CuAl2 (space group I4/mcm), free-standing 0.71 nm thick (110) film, 7-atomic-layer slab, Al-terminated on both sides, unrelaxed spacing of 0.77 Å to the subsurface Cu layer
functional: RPBE on rescaled r2SCAN geometries
g(E_F), electronic density of states per atom at the Fermi level: 0.428 states/(eV atom)

Al (space group Fm-3m), free-standing 0.45 nm diameter [100] nanowire, 4 atoms in one repeat length
functional: RPBE on rescaled r2SCAN geometries
remark: run without spin, though it may be magnetic
g(E_F), electronic density of states per atom at the Fermi level: 0.702 states/(eV atom)

RuAl (space group Pm-3m), free-standing 1.04 nm thick (100) film, 7 atomic layers, both faces Al-terminated, with 5.6 Cl atoms/nm² adsorbed in an ordered layer on the top face
functional: r2SCAN
electronic density of states D(E_F) per atom of the conducting material: 0.590 states/(eV atom)

Nb (space group Im-3m), free-standing 0.67 nm thick (111) film, 7 atomic layers
functional: RPBE on rescaled r2SCAN geometries
remark: functionals differ widely on its moments
g(E_F), electronic density of states per atom at the Fermi level: 1.16 states/(eV atom)

Mo (space group Im-3m), free-standing 0.63 nm thick (100) film, 4 atomic layers, with 10.1 F atoms/nm² adsorbed in an ordered layer on the top face
functional: r2SCAN
electronic density of states D(E_F) per atom of the conducting material: 0.627 states/(eV atom)

WC (space group P-6m2), free-standing 0.85 nm diameter [2-1-10] nanowire, modeled as a periodic W8C8 cell of 16 atoms
functional: r2SCAN
remark: magnetic here, unlike the bulk, perhaps spuriously; functionals differ widely on its moments; its moments gain little, and may vanish with more k-points; another spin state competes
g(E_F), electronic density of states per atom at the Fermi level: 0.296 states/(eV atom)

Ir (space group Fm-3m), randomly placed interstitial B atoms, 5.8 for every 100 atomic sites of the perfect crystal
functional: LDA on PBEsol geometries
g(E_F), electronic density of states per atom at the Fermi level: 0.92 states/(eV atom)

NbSi2 (space group P6222), free-standing 0.45 nm diameter [10-10] nanowire, modeled as a periodic Nb3Si6 cell of 9 atoms
functional: r2SCAN
remark: partly reconstructed from the ideal cut
g(E_F), electronic density of states per atom at the Fermi level: 0.373 states/(eV atom)